Calculated properties

[PBEsol ΔSCF on r2SCAN+rVV10 geometries] hydroxylated α-Al2O3(0001), with 15.3 bridging OH per nm², Al atom (in CH3AlClO3; bonded to O and Cl, and to 3 O of the surface) of the adsorbed product of the step O-AlMeCl* + O3 → O-AlCl(OOOMe)* (earlier: AlMe2Cl monomer binds at O-H and loses Me as CH4), coverage 0.73 per nm² (remark: its lab check passed, but had no case like this; its calibration, in a metal, may not carry over; the product may have lower forms): Al 2p3/2 core-level binding energy (CLBE, from the surface's pre-adsorption vacuum level, aligned to one measured peak) = 78.20 eV
[HSE06 ΔSCF on r2SCAN+rVV10 geometries] (0001)-oriented AlN with three-quarters of a monolayer of fluorine atoms, referenced to the topmost aluminum layer, surface Al atom (bonded to 3 N and F; 1.8 Å below the adsorbate-free surface's top heavy atom) beside intact adsorbed EtSH, coverage 1.00 per nm² (remark: its lab check passed, but had no case like this; the slab has an unscreened polarization field; the slab's own field lowers the top's lines by roughly 0.55 eV against the substrate's; its calibration, in a metal, may not carry over; a bond of the surface opens): Al 2p3/2 core-level binding energy (CLBE, from the surface's pre-adsorption vacuum level, aligned to one measured peak) = 80.94 eV
[RPBE ΔSCF on r2SCAN+rVV10 geometries] bare (111)-oriented aluminum surface, surface Al atom (bonded to 7 Al, and to 2 O of the adsorbate; 0.2 Å above the adsorbate-free surface's top heavy atom) beside reacted RuO4 (split into O3Ru (on Al) and O (on Al)), coverage 0.91 per nm² (remark: its lab check passed, but had no case like this; other products may be lower): binding energy of the Al 2p3/2 photoemission line (zero at the Fermi level, calibrated using one measured line) = 73.48 eV, EB(Al 2p3/2) − EB(substrate Al 2p3/2) = 0.84 eV